Calculated properties

InGaAl₄P₂Sb₄ (Cm, no. 8)
functional: optB86b-vdW
remark: doubtful: it includes the strain energy of another functional's geometry
ΔHf: -0.2 eV per atom